DFT results

compound & space group & case & functional & remark & result \\
\hline
alpha-quartz SiO2 & P3221 & Hf on Si's site next to a vacancy of O, charge -1, spin 1/2, about C1 symmetry, nucleus: Hf with 3 O at 1.96 to 1.97 Å and 1 Si at 2.62 Å, part of the defect and with the most spin & r²SCAN on HSE06 geometries & a lower, rearranged state exists & spin-up minus spin-down electron count in the atom's Voronoi cell 0.527 electrons \\
CaAu₂ & No. 74 & r2SCAN structure, axes a < b < c & LAK + Boltzmann transport with a constant mean free path & the same calculation in r2SCAN missed its lab check & apparent carrier concentration from the magnitude of the mean Hall coefficient at 295 K 1.79 ×10²² cm⁻³; Hall mobility μH at 295 K per nanometer of mean free path 2.15 cm2/V·s \\